Computed values

Within GGA-PBEsol, Ba2LaFeO6 [Fm-3m] (remark: not the ground state) is found to have a V/N of 14.4 Å³/atom.

tetragonal MgHg$_{4}$Se$_{4}$Te [I$\bar{4}$m2] was studied in r2SCAN+D3(BJ), where its calculated E$_{g}$ equals 0.00 eV.

Within r²SCAN, tetragonal Li$_{2}$MgZnAs$_{2}$ [P$\bar{4}$m2] (1 + 1 superlattice) is found to have an orientationally averaged effective hole mass (harmonic average) of 0.243 m_0.

Within r2SCAN+D3(BJ), trigonal germanium nitride (Ge$_{3}$N$_{4}$) [P31c] (+1.2% uniaxial strain along [11-20]) is found to have a V/N of 12.4 Å³/atom.